DFT results

## titanium disilicide (010) (Fddd)/bismuth diselenide (100) interface
r2SCAN+rVV10 results
remark: this method failed a lab check: work of separation
ideal work of separation (W_sep): 1.60 J/m²